Simulation summary

Compound, Symmetry, Case, Theory, Remark, Result, experiment
Sc₃Ru₂PdIn₃, No. 189, -, PET-OMAD-S (machine-learned potential), without LO-TO splitting, highest zone-center phonon frequency 232 cm⁻¹, -
Sr3Nb4O12, Im-3, "W substituting for Nb, 1 in 8", DFT-HSE06, -, substitution energy 2.66 eV, -
Cs₄Pb₂Cl₄I₃Br, No. 38, -, DFT-HSE06, -, formation energy -1.60 eV per atom, -
luzonite Cu₃AsS₄, -, "point defect In_As, 1 of 4 replaced", DFT-HSE06, -, density of states within about 0.4 eV of the Fermi level 0.310 states/eV per atom, -
Zr₂TiCu, No. 123, -, DFT-HSE06, doubtful: it includes the strain energy of another functional's geometry, formation energy -0.05 eV per atom, -
DyBiV₂O₈, No. 119, -, DFT-r2SCAN, -, formation energy -2.70 eV per atom, -
Zn₂PbGeAs₄, No. 5, -, sX-LDA, -, calculated band gap 0.19 eV, -
Te, Pm-3m, "(111) surface, 10.9 Å film", HSE12s+SOC, -, calculated band gap 0.00 eV, bulk Te (helical chains): band gap = 0.33 eV